Simulation summary

interstitial-type O defect near the boundary of non-crystalline HfO2 on non-crystalline In2O3, charge-dependent bonding (+2: 2 In + 1 O, -2: 3 In), 5.0 Å within a-In2O3 from interface 2 by HSE06 (remark: one site in one model; one charge is only metastable; the glass itself may hold the carrier; includes a wider rearrangement of the stack; the defect moves or rebonds away from this site; not converged with the cell's size; this method missed its lab check) => 0/-1 trap level above the valence band edge of amorphous In2O3 2.61 eV, (0/-1) charge transition level below the CBM of amorphous In2O3 -0.57 eV, 0/-1 trap level above the valence band edge of amorphous HfO2 2.69 eV, (0/-1) charge transition level below the CBM of amorphous HfO2 2.87 eV, 0/-2 trap level above the valence band edge of amorphous In2O3 2.08 eV, (0/-2) charge transition level below the CBM of amorphous In2O3 -0.04 eV